Calculated properties

Within HSE06@PBE, a (100) slab of stishovite (silica) (4.2 Å film) is found to have an E<sub>vac</sub> − E<sub>CBM</sub> of 3.6 eV. In the lab, SiO2 (amorphous) shows an electron affinity of 0.9 eV (300 K, approximate).
Within HSE06@PBE, BaCa<sub>2</sub>F<sub>6</sub> (010) [Immm] (11.7 Å film) is found to have an E<sub>vac</sub> − E<sub>CBM</sub> of 1.6 eV.
theta-aluminum oxide (110) (11.4 Å film) was studied in PBE0@PBE, where its E<sub>vac</sub> − E<sub>CBM</sub> equals 2.4 eV. Measurements on Al2O3 (phase not stated) find an electron affinity of 1.92 eV.
Al<sub>3</sub>As<sub>2</sub>Sb (11-20) [P3m1] (8.3 Å film) was studied in r2SCAN+rVV10, where its E<sub>vac</sub> − E<sub>CBM</sub> equals 4.2 eV.
A sheet of 1T-SnSe2 [P-3m1] (1 layer) was studied in HSE03, where its E<sub>vac</sub> − E<sub>CBM</sub> equals 5.1 eV. In the lab, SnSe2 (P-3m1) shows an electron affinity of 5.18 eV (n-type).
Within RPBE, AlInN<sub>6</sub>Sc<sub>4</sub> (010) [Cmmm] (20.2 Å film) is found to have an E<sub>vac</sub> − E<sub>CBM</sub> of 3.2 eV.
AlInPSb (11-20) [P3m1] (6.4 Å film) was studied in GGA-PBEsol, where its E<sub>vac</sub> − E<sub>CBM</sub> equals 4.4 eV.
Within PBE0@PBE, MgO<sub>3</sub>Zn<sub>2</sub> (010) [Imm2] (19.4 Å film) is found to have an E<sub>vac</sub> − E<sub>CBM</sub> of 4.1 eV.
Within GGA-PBEsol, PbS<sub>4</sub>W (001) [I4<sub>1</sub>/a] (15.5 Å film) is found to have an E<sub>vac</sub> − E<sub>CBM</sub> of 5.3 eV.
chalcopyrite CuSe<sub>2</sub>Tl (110) (8.3 Å film) was studied in HSEsol, where its E<sub>vac</sub> − E<sub>CBM</sub> equals 4.7 eV.
MgO<sub>2</sub>Zn (010) [Pmc2<sub>1</sub>] (22.4 Å film) was studied in optB88-vdW, where its E<sub>vac</sub> − E<sub>CBM</sub> equals 3.2 eV.
A (010) slab of aluminum niobate (AlNbO<sub>4</sub>) [Pbcn] (16.9 Å film) was studied in GGA-PBEsol, where its E<sub>vac</sub> − E<sub>CBM</sub> equals 4.1 eV.
AlGaInN<sub>3</sub> (001) [P2<sub>1</sub>] (9.8 Å film) was studied in LDA, where its E<sub>vac</sub> − E<sub>CBM</sub> equals 4.7 eV.
A 2D form of BiSbSe<sub>3</sub> [R3m] (3 layers) was studied in LDA (remark: doubtful), where its E<sub>vac</sub> − E<sub>CBM</sub> equals 5.3 eV.
A 2D form of GaInSe<sub>2</sub> [Cm] (2 layers) was studied in HSE06@PBE, where its E<sub>vac</sub> − E<sub>CBM</sub> equals 4.1 eV.
A (100) slab of titanium orthosilicate (TiSiO<sub>4</sub>) [Cmmm] (15.7 Å film) was studied in PW91, where its E<sub>vac</sub> − E<sub>CBM</sub> equals 6.6 eV.